According to r²SCAN+rVV10 on rev-vdW-DF2 geometries, an ordered monolayer of the amine C18H39N (R-NH2 → RNH2*, R = octadecyl) on bare Cu(110) (remark: not checked against measurements; a thicker slab binds a little more weakly; a small difference, which magnifies errors) has a reaction energy per added molecule (on going from 3.72 to 4.46 per nm², negative if favourable) of -2.5 eV and a reaction energy per added molecule (on going from 4.46 to 5.58 per nm², negative if favourable) of -1.7 eV.
According to DFT-r2SCAN, La on Al's site next to Y on Al's site in α-Al2O3 (R-3c) (in its lowest form at each charge) (remark: one charge would lose its carrier to a band; not checked against measurements) has a transition level above valence band (+2/+1) of -0.13 eV, a pressure coefficient of the transition level's height above the valence band (+2/+1) of -4 meV/GPa and a pressure coefficient of the transition level's depth below the conduction band (+2/+1) of 53 meV/GPa.
At the LAK on r²SCAN geometries level, a Zn atom (bonded to 4 O; to 3 O without the defect; 4.00 Å from the defect) at an O vacancy (charge +2; the missing O was bonded to 2 In and 2 Zn; nearest metals In at 2.4 Å, Zn at 2.5 Å, Zn at 2.7 Å, In at 2.8 Å and Zn at 2.9 Å) in a-InZnO (In:Zn = 1:2) (remark: such values missed their lab check; a learned potential made the glass; includes a lasting rearrangement of the glass; the sign means little, as η is near 1) shows a quadrupole coupling C_Q of ⁶⁷Zn of 25.9 MHz.
According to HSE06 on r²SCAN geometries, an O atom (bonded to 3 Ga; 3.71 Å from the defect) at interstitial H (charge -1; as a hydroxyl; nearest metals Zn at 2.2 Å, Ga at 2.6 Å, Ga at 2.7 Å, Ga at 2.8 Å and Ga at 2.9 Å) in a-GaZnO (Ga:Zn = 5:1) (remark: such values missed their lab check; a learned potential made the glass; metals trap two of the electrons; includes a lasting rearrangement of the glass) has a quadrupole coupling C_Q of ¹⁷O of 4.31 MHz.
At the r²SCAN+rVV10 level, mono(dimethylamino)silane on bare NiO(100) (coverage 0.73 per nm², intact) (remark: not checked against measurements; no Hubbard U) shows an adsorption energy (negative if bound) of -1.96 eV.
At the DFT-r2SCAN level, cleavage through a sheet of interstitial H in the (111) plane of C (Fd-3m) (9.12 H per nm² or 1 per 2 primitive cells of the plane, neutral cell, cut between atomic planes 1.54 Å apart) (remark: the guests' form in the crystal is probably only metastable) shows a traction (at a rigid opening of 2.2 Å) of 2.07 GPa.
At the HSE06 on r²SCAN+rVV10 geometries level, tetragonal (P42/nmc) HfO2 with Y on 6.25% of the cation sites and Nb on 6.25% of the cation sites (clamped to the polar phase's (001) plane at 0% biaxial strain, in its own lowest orientation, one quasi-random Hf28Y2Nb2O64 cell) (remark: not checked against measurements) shows a highest filled level relative to the polar Pca21 film's (aligned at the anions) of -0.12 eV and a lowest empty level relative to the polar Pca21 film's (aligned at the anions) of 0.12 eV.
According to optB88-vdW on rev-vdW-DF2 geometries, an ordered monolayer of the thiol C11H24S (R-SH → RS* + ½ H2, R = undecyl) on clean Ni(111) (3.85 molecules per nm², 1 per cell) (remark: this kind of calculation missed its lab check; such changes were mostly too negative; noisy by about 0.05 eV) has a change in work function on coating of -1.83 eV.
According to r²SCAN+rVV10//rev-vdW-DF2, HiPr-amd adsorbed on Al/Cu-terminated η2-CuAl(001) (axes b < c < a) (HiPr-amd: N,N'-diisopropylacetamidine) (remark: the same calculation in rev-vdW-DF2 missed its lab check on binding energies) has a harmonic free energy of adsorption at 10 Pa (200 °C) of -0.44 eV, a harmonic free energy of adsorption at 10 Pa (300 °C) of -0.11 eV and a harmonic free energy of adsorption at 10 Pa (400 °C) of 0.22 eV.
At the DFT-r2SCAN level, an In atom (bonded to 5 O; to 6 O without the defect; 2.36 Å from the defect) at an O vacancy (charge +2; the missing O was bonded to 2 In and 2 Zn; nearest metals Zn at 2.3 Å, In at 2.3 Å, In at 2.4 Å, Zn at 2.9 Å and Zn at 3.2 Å) in amorphous indium gallium zinc oxide with an atomic ratio of In:Ga:Zn = 1:1:2 (remark: such values missed their lab check, which had only other elements; a learned potential made the glass; includes a lasting rearrangement of the glass) shows a quadrupole coupling C_Q of ¹¹⁵In of 213 MHz and a field-gradient asymmetry η of 0.81.
At the B2GP-PLYP-D3(BJ)//ωB97X-D3(BJ) level, the gas-phase dissociative electron attachment e⁻ + PCl2(hmds) → PCl2⁻ + hmds (hmds: bis(trimethylsilyl)amido) (remark: not checked against measurements) shows a thermochemical threshold energy at 0 K of 2.21 eV.
According to DFT-PBEsol, the band of the Si-O stretch of OH bonded to Hf and Si (one mode per cell) at the reacting site after the step O-HfI3* + H → O-HfI2* + HI (earlier: HfI4 binds at O-H and loses I as HI) on Q³ α-cristobalite SiO2(101) surface (4.9 SiOH nm⁻²) (1.6 nm² cell) (remark: the product may have lower forms) has a mean length of the stretching bonds of 1.694 Å.